DFT results

Task: estimate the r2SCAN+SOC result for lutetium on the yttrium site in Al₉CaY₂ (R3̄m) (1 of 8 replaced).
Answer: electronic DOS in a window of about ±0.4 eV centered on the Fermi energy 0.421 states/eV per atom